| formula | case | theory | remark | adiabatic ionization energy [eV] |
|---|---|---|---|---|
| gaseous GaMe2(NCMe) | name: (acetonitrile)dimethylgallium | ωB97M-V//ωB97X-D3(BJ) | not checked against measurements | 4.62 |
| gaseous AlH2 | name: aluminium dihydride | CCSD(T)//ωB97X-D3(BJ) | - | 7.10 |
| gaseous CoF(NH2) | name: amidofluorocobalt | r2SCAN-D4//ωB97X-D3(BJ) | not checked against measurements; an electronic state is unsure; a ground state's spin is unsure | 9.06 |
| gaseous MoCl4(NHMe2) | name: tetrachloro(dimethylamine)molybdenum | ωB97M-V//ωB97X-D3(BJ) | not checked against measurements | 8.36 |